Computed values

MnB$_{12}$H$_{12}$ (space group C2/m) by DFT-HSE06 -> calculated direct gap E$_g$^dir 4.98 eV
Ba2Mg(OH)6 (space group P21/c) by DFT-HSE06 -> calculated direct gap E$_g$^dir 6.48 eV, calculated band gap including spin-orbit coupling 6.47 eV
KAgAl$_2$Cl$_8$ (space group R$\bar{3}$) by DFT-HSE06 -> calculated direct gap E$_g$^dir 5.50 eV, calculated band gap including spin-orbit coupling 5.31 eV
SrFeO$_2$I (space group C2/m) by DFT-HSE06 -> calculated direct gap E$_g$^dir 2.73 eV, calculated band gap including spin-orbit coupling 2.52 eV